[r2SCAN] Ru on the Sc site at the Σ11 (113)[1-10] symmetric tilt grain boundary in L1_2 Al₃Sc, Sc substitutional site, 2.6 Å off the boundary plane, 1 solute/1.11 nm² (remark: not checked against measurements): E_seg vs. substitutional solute in bulk Al₃Sc (E_seg < 0: segregation favored) = -0.17 eV
[r2SCAN] Mn occupying Al sites at the coincidence-lattice interface of Al₃Sc(111) against Ta-terminated TaN(0001) (WC structure), Al-site substitutional solute 1.1 Å off the interface plane, 1 solute per 0.87 nm², 1:4 surface-cell ratio, 0° in-plane rotation, TaN under -1.6% and -1.6% strain (remark: not checked against measurements; an idealized interface, with no sites tried inside the TaN): E_seg vs. substitutional solute in bulk Al₃Sc (E_seg < 0: segregation favored) = 0.41 eV